Simulation summary

At the rev-vdW-DF2 level, rhombohedral HfSi₃C₃Sn (#160) shows a computed band-gap energy of 0.0 eV.
According to MACE-MPA-0 (machine-learned potential), rhombohedral ordered Mg₀.₅Zn₀.₅O (#166) has a relative total energy (C2/m phase taken as zero) of 5.04 meV/atom.
At the LDA level, calcite-type scandium orthoborate (biaxial ε∥ = +2%, (11-20) plane) shows a computed band-gap energy of 3.8 eV.
According to AM05, Hg4S2SeTe (P3m1) has a computed band-gap energy of 0.0 eV.